| compound | space group | method | volume [Å³/atom] |
|---|---|---|---|
| BaGa3AlThN6 | P1 | DFT-PBEsol | 13.9 |